First-principles data

Formula & Symmetry & Theory & Result \\
\hline
Mg(H2PO2)2·6H2O & P4_2/nmc, no. 137 & r²SCAN+rVV10 & nearest neighbours (H–O) 0.98 Å; nearest neighbours (H–P) 1.41 Å; nearest neighbours (P–O) 1.52 Å; nearest neighbours (Mg–O) 2.03 Å \\
IrCuAg & P4/nmm, no. 129 & r2SCAN meta-GGA & nearest neighbours (Ir–Cu) 2.64 Å; nearest neighbours (Ir–Ir) 2.64 Å; nearest neighbours (Cu–Ag) 2.72 Å \\
NaAgCaF4 & Imma, no. 74 & r2SCAN meta-GGA & nearest neighbours (Ca–F) 2.22 Å; nearest neighbours (Na–F) 2.25 Å; nearest neighbours (Ag–F) 2.28 Å \\
KPbMnBr6 & P-31c & r²SCAN+U+rVV10 & nearest neighbours (Mn–Br) 2.69 Å; nearest neighbours (Pb–Br) 2.87 Å; nearest neighbours (K–Br) 3.22 Å \\
Ca2Rh3Ir2B4 & Fmmm, no. 69 & r2SCAN meta-GGA & nearest neighbours (Ir–B) 2.10 Å; nearest neighbours (Rh–B) 2.15 Å; nearest neighbours (Ca–B) 2.98 Å \\
LiPuVF6 & P-31c, no. 163 & r²SCAN+U & nearest neighbours (Li–F) 2.02 Å; nearest neighbours (V–F) 2.07 Å; nearest neighbours (Pu–F) 2.31 Å \\
Li2GeBr4 & Fdd2, no. 43 & r²SCAN+rVV10 & nearest neighbours (Li–Br) 2.59 Å; nearest neighbours (Ge–Br) 2.67 Å \\
Hg2V3Cl8 & C2/m, no. 12 & r²SCAN+U+rVV10 & nearest neighbours (V–Cl) 2.36 Å; nearest neighbours (Hg–Hg) 3.39 Å \\
Zr6C4Sb & Cmcm & r2SCAN meta-GGA & nearest neighbours (Zr–C) 2.24 Å; nearest neighbours (Zr–Sb) 2.83 Å \\
Rb2PbUSe4 & P2/m, no. 10 & r²SCAN+rVV10 & nearest neighbours (U–Se) 2.80 Å; nearest neighbours (Pb–Se) 3.06 Å; nearest neighbours (Rb–Se) 3.34 Å \\
LiBiCu2F8 & I422, no. 97 & r²SCAN+U & nearest neighbours (Cu–F) 1.90 Å; nearest neighbours (Li–F) 2.30 Å; nearest neighbours (Bi–F) 2.35 Å \\
Y2Pt5Ga & I4mm & r2SCAN meta-GGA & nearest neighbours (Pt–Ga) 2.53 Å; nearest neighbours (Pt–Pt) 2.81 Å; nearest neighbours (Y–Pt) 2.90 Å \\
Cs5NpO5 & C2/m, no. 12 & r²SCAN+rVV10 & nearest neighbours (Np–O) 2.01 Å; nearest neighbours (Cs–O) 2.93 Å \\
KBiP4O12 & P2_1, no. 4 & r2SCAN meta-GGA & nearest neighbours (P–O) 1.48 Å; nearest neighbours (Bi–O) 2.37 Å; nearest neighbours (K–O) 2.74 Å \\
Ti2Mo5 & R-3m, no. 166 & r2SCAN meta-GGA & nearest neighbours (Mo–Mo) 2.66 Å; nearest neighbours (Ti–Mo) 2.70 Å \\
Ag5AuZn6 & Immm, no. 71 & r2SCAN meta-GGA & nearest neighbours (Ag–Zn) 2.69 Å; nearest neighbours (Au–Zn) 2.69 Å \\